First-principles data

r2SCAN predicts that SiO2 (P41212) (α-cristobalite structure, in shear on (010) along [100], other stresses relaxed) (remark: past the first instability in r2SCAN) has a relative change in shear-plane spacing at 56% shear strain of -13.8 %.

r2SCAN gives cubic BeTe (F-43m) (pure shear stress on the (111) plane in the [-1-12] direction) a relative change in shear-plane spacing at 1.4% shear strain of 0.0 %, a relative change in shear-plane spacing at 3.5% shear strain of 0.0 %, a relative change in shear-plane spacing at 7% shear strain of 0.2 %, a relative change in shear-plane spacing at 10.5% shear strain of 0.5 %, a relative change in shear-plane spacing at 14% shear strain of 0.9 % and a relative change in shear-plane spacing at 17.5% shear strain of 1.5 %.

r2SCAN predicts that hexagonal MoSi2 (P6_222) (C40-type structure, fully relaxed shear deformation in the (0001)[01-10] system) (remark: treated as a metal, though r2SCAN gives it a small gap) has a relative change in shear-plane spacing at 21% shear strain of 2.6 %, a relative change in shear-plane spacing at 22.3% shear strain of 3.1 %, a relative change in shear-plane spacing at 24.5% shear strain of 3.9 % and a relative change in shear-plane spacing at 28% shear strain of 4.5 %.

r2SCAN gives HfSi2 (Cmcm) (C49 structure, axes c < a < b, in shear on (100) along [001], other stresses relaxed) a relative change in shear-plane spacing at 1.4% shear strain of 0.0 %, a relative change in shear-plane spacing at 3.5% shear strain of 0.2 %, a relative change in shear-plane spacing at 7% shear strain of 0.7 % and a relative change in shear-plane spacing at 10.5% shear strain of 1.4 %.

r2SCAN gives cubic ZrN (Fm-3m) (stretched equally in all directions within (100), thickness unconstrained) an out-of-plane strain at 0.8% biaxial strain of -0.4 %, an out-of-plane strain at 2% biaxial strain of -0.9 %, an out-of-plane strain at 4% biaxial strain of -1.6 %, an out-of-plane strain at 6% biaxial strain of -2.3 % and an out-of-plane strain at 8% biaxial strain of -3.0 %.

r2SCAN gives Al3Sc (Pm-3m) (L12 structure, under a constant hydrostatic pressure of 8 GPa, in shear on (111) along [11-2], other stresses relaxed, stress and strain counted from the hydrostatic state) a relative change in shear-plane spacing at 1.4% shear strain of 0.0 %, a relative change in shear-plane spacing at 3.5% shear strain of 0.1 %, a relative change in shear-plane spacing at 7% shear strain of 0.4 %, a relative change in shear-plane spacing at 10.5% shear strain of 0.9 %, a relative change in shear-plane spacing at 14% shear strain of 1.7 % and a relative change in shear-plane spacing at 17.5% shear strain of 2.5 %.

r2SCAN gives cubic MgAl2O4 (Fd-3m) (spinel lattice, [11-2] shear in the (111) plane, with all other stresses relaxed) (remark: past the first instability in r2SCAN) a relative change in shear-plane spacing at 52.5% shear strain of 2.3 %.